Computed values

At the r2SCAN ΔSCF on r2SCAN+rVV10 geometries level, a C atom (bonded to 3 H and Si; C-Si 1.85 Å) of intact adsorbed SiMe3(NMe2) on dried amorphous SiO2 surface with strained, exposed Si and a free OH density of 1.4 nm⁻² (0.69 nm⁻² coverage) (remark: not checked against measurements; one small patch, and a learned potential made the glass; the surface is metastable, as it has a lower form) shows a XPS chemical shift of C 1s with respect to C bonded to 3 H and one Si in gaseous (dimethylamino)trimethylsilane of 0.13 eV, an initial-state contribution to the C 1s core-level shift relative to C bonded to 3 H and Si in gas-phase SiMe3(NMe2) of 0.93 eV and a final-state term of ΔEB(C 1s) relative to C bonded to 3 H and Si in gaseous (CH3)3SiN(CH3)2 of -0.80 eV.